r2SCAN meta-GGA run on Al7 B1 N8 (#8), substitutional Au impurity at the B site, alloy with ordered site occupancies (remark: this charge state isn't settled) finished: QTAIM charge of the Au atom with the defect in the +1 charge state = 0.71 e, QTAIM charge of the Au atom with the defect in the 0 charge state = 0.58 e
r2SCAN meta-GGA run on luzonite Ga₀.₇₅Al₀.₂₅As, substitutional Au impurity at the Ga site, alloy with ordered site occupancies (remark: this charge state isn't settled) finished: QTAIM charge of the Au atom with the defect in the 0 charge state = -0.23 e
r2SCAN+rVV10 run on 3R-MoS₂ (#160), substitutional Au impurity at the Mo site (remark: this charge state isn't settled) finished: QTAIM charge of the Au atom with the defect in the +1 charge state = 0.31 e, QTAIM charge of the Au atom with the defect in the 0 charge state = 0.31 e, QTAIM charge of the Au atom with the defect in the -1 charge state = 0.31 e